crystal	system	functional	remark	harmonic wavenumber (intensity-weighted mean) [cm-1]	harmonic wavenumber with D in place of H [cm-1]
α-cristobalite SiO2(101) surface with 4.9 single silanol groups per nm²	band of the rock of CH3 bonded to Si (the highest in wavenumber of 3 such; 3 modes per cell) at the reacting site before the step O-SiMe3* + AlMe3 → O-AlMe2* + SiMe4 (earlier: SiMe3(NMe2) binds at O-H and loses NMe2 as HNMe2), 1.6 nm² cell	r²SCAN+rVV10	such values missed their lab check in r2SCAN+rVV10	856	753